Computed values

## SnSi2 (space group Imm2), (010) surface, 12.4 Å film, hydrogen-capped
WC results
calculated smallest direct gap: 0.564 eV

## (010)-oriented monoclinic Ag1 Ga1 Se1 Te1 surface (space group Cc, #9), 12.9 Å thick film
vdW-DF-cx results
remark: doubtful: it includes the strain energy of another functional's geometry
surface energy: 0.39 J/m²

## (110)-oriented tetragonal Al1 Ga1 Ni1 Pd1 surface (space group P4mm, #99), 4.2 Å thick film
PET-OMat-S (machine-learned potential) results
surface energy: 1.16 J/m²

## tetragonal Co1 Ni1 Si2 Ti1 (space group I$\bar{4}$m2, #119)
PBEsol results
density of states within about 0.2 eV of the Fermi level: 0.754 states/eV per atom

## monoclinic Cr1 Mo1 O5 S1 (space group Pm, #6), isolated sheet, 1 monolayer
PBE results
remark: doubtful: it includes the strain energy of another functional's geometry
formation energy: -1.46 eV per atom

## trigonal ordered Mg$_{0.125}$Cd$_{0.375}$Zn$_{0.5}$O (space group P3m1, #156)
MACE-MPA-0 (machine-learned potential) results
bulk modulus: 106 GPa

## hexagonal Mo1 N2 Ta1 (space group P6$_3$/mmc, #194), neutral N monovacancy, periodic cell with 32 atoms
PBE results
density of states within about 0.4 eV of the Fermi level: 0.320 states/eV per atom

## (110)-oriented NaCl-type SrSe surface, 19.7 Å thick film
PET-OMat-S (machine-learned potential) results
surface energy: 0.70 J/m²

## orthorhombic Al1 Br4 Li1 (space group Cmmm, #65), neutral Li on the Al site, 48-atom supercell, referenced to the pure elements
PBEsol results
formation energy: 2.41 eV

## (001)-oriented orthorhombic CrB surface, 8.7 Å thick film
rev-vdW-DF2 results
net magnetic moment: 0.18 μB per atom

## Bi1 Br4 O4 Sb3, isolated sheet
LDA results
remark: doubtful
electron affinity: 5.21 eV

## rhombohedral C1 N4 Zr5 (space group R$\bar{3}$m, #166)
PBE results
density of states within about 0.4 eV of the Fermi level: 0.286 states/eV per atom

## InGaSSe (space group P3m1), sheet, 4 layers
LDA results
remark: doubtful
ionization potential: 6.12 eV

## tetragonal ordered AlP$_{0.8}$As$_{0.2}$ (space group I$\bar{4}$, #82)
PBE results
transverse speed of sound in a polycrystal: 4.186 km/s
elastic Debye temperature: 498.8 K

## tetragonal In1 N4 Sc2 Y1 (space group P4mm, #99), Sc-site Hf (site 1 of 2), 1 of 8 replaced
PBEsol results
lattice constant a: 3.271 Å
lattice constant c: 9.272 Å
mean distance from the doped site to its 6 nearest neighbours: 2.245 Å
change in volume per atom: -0.057 %

## rhombohedral ordered PbS$_{0.5}$Se$_{0.5}$ (space group R$\bar{3}$m, #166), neutral S monovacancy, 28-atom supercell, referenced to the pure elements
LDA results
formation energy: 2.29 eV